When TaMoSe<sub>4</sub> (P-6m2, No. 187) is calculated with rev-vdW-DF2, the heat of formation is -0.7 eV per atom.